DFT results

| Compound | Symmetry | Case | Method | Remark | Result | experiment |
|---|---|---|---|---|---|---|
| TiNiSi$_4$ | R-3m, #166 | -0.75% uniaxial strain along [11-20] | PET-OMat-S (machine-learned potential) | without LO-TO splitting | highest optical phonon frequency at Γ 395 cm^-1 | - |
| cubic rhenium trioxide | - | at 12 GPa | HSEsol | - | density of states within about 0.2 eV of the Fermi energy 0.169 states/eV per atom; Fermi-surface average of v$_F$ 11.08 10⁵ m/s | - |
| Ni$_2$Co$_3$Pd | P-6m2, #187 | - | EAM (force field) | without LO-TO splitting | highest optical phonon frequency at Γ 305 cm^-1 | - |
| CsKP$_2$O$_4$ | C2, #5 | - | DFT (PBEsol) | - | lowest q = 0 optical phonon frequency ν$_{opt}$ (minus sign if imaginary) -112.0 cm^-1; mean electronic dielectric constant ε$_∞$ 3.207; zero-frequency electronic refractive index (directional average) 1.791 | - |
| ordered Cd$_{0.5}$Zn$_{0.5}$Te | Pmm2, #25 | +1% biaxial strain in the (001) plane | HSE06 hybrid DFT | without LO-TO splitting | highest optical phonon frequency at Γ 185 cm^-1 | - |
| full-Heusler TiCo$_2$Si | - | - | MS2 | - | net spin moment 0.5 μB/atom | saturation moment per atom 0.49 μB (L2_1) |
| Zn$_5$S$_3$SeTe | Imm2, #44 | - | PET-MAD-S 1.6 (machine-learned potential) | - | V/N 22 Å^3/atom | - |
| CdZnGeSe$_4$ | I-4, #82 | -1.2% uniaxial strain along [100] | DFT (PBEsol) | - | V/N 25 Å^3/atom | - |
| SrLaSi2 | Cmcm | - | PET-OMAD-S (machine-learned potential) | - | formation energy from the elements -0.7 eV atom⁻¹ | - |
| TiNbAu | P4/nmm, #129 | - | PBEsol+SOC | - | density of states within about 0.2 eV of the Fermi energy 0.934 states/eV per atom | - |
| Zr$_2$Al | I4/mcm, #140 | on the lattice of Zr2Si | DFT (PBEsol) | - | density of states within about 0.2 eV of the Fermi energy 0.996 states/eV per atom | - |
| In2O3 | C2/m | on the lattice of Sc2O3 | r2SCAN meta-GGA | - | lowest q = 0 optical phonon frequency ν$_{opt}$ (minus sign if imaginary) 85.16 cm^-1; mean electronic dielectric constant ε$_∞$ 4.428; zero-frequency electronic refractive index (directional average) 2.104 | unstrained In2O3 (Ia-3): electronic permittivity 3.95, refractive index 1.95 (at 1250 nm) |
| KSrAs | F-43m, #216 | - | DFT (PBEsol) | without LO-TO splitting | highest optical phonon frequency at Γ 148 cm^-1 | - |
| BaPt$_3$B$_2$ | P6/mmm, #191 | on the lattice of BaRh3B2 | r2SCAN meta-GGA | - | avg. NN distance r$_{NN}$ 2.345 Å; Pt-site bond length averaged over the 4 nearest neighbours 2.222 Å | - |
| Ti$_3$ZnN | P6$_3$/mmc, #194 | - | DFT-LDA | - | density of states within about 0.2 eV of the Fermi energy 0.384 states/eV per atom | - |
| SrCuBiF | P4/nmm, #129 | - | HSE06 hybrid DFT | - | computed band gap E$_g$ 0.0 eV | - |